compound	symmetry	theory	elastic modulus c11 [GPa]	elastic modulus c12 [GPa]	elastic modulus c13 [GPa]	elastic modulus c22 [GPa]	elastic modulus c23 [GPa]	elastic modulus c33 [GPa]
monoclinic Cu(O2)F3	P2/m, monoclinic	r²SCAN+rVV10	215	19.3	12.2	132	14.8	27.0